First-principles data

1. Ga2NP (R3m, no. 160), [1-100] axis strained by +2%, remaining dimensions unchanged: optB88-vdW density of states N(E) averaged over approximately E_F ± 0.2 eV 0.077 states/eV per atom
2. InGaF6 (R-3, no. 148): DFT-PBEsol average volume per atom 13.3 Å³ per atom
3. HfRhSi2 (Pmn2_1, no. 31), in the unit cell of HfNiSi2: TM density of states N(E) averaged over approximately E_F ± 0.2 eV 0.358 states/eV per atom
4. PtNi (R-3m, no. 166): r²SCAN+rVV10 average volume per atom 13.2 Å³ per atom